[HSE06 + spin-orbit coupling] Mg0.3125Zn0.6875O/Cd0.0625Zn0.9375O on Cd0.0625Zn0.9375O(0001): electron barrier from the first layer into the second = -0.581 eV, calculated first layer's gap = 3.15 eV, calculated second layer's gap = 2.29 eV